First-principles data

[Stillinger-Weber (force field)] Hg7S2Se5 [#160]: softest optical mode frequency at q = 0 (negative if unstable) = 19.79 cm^-1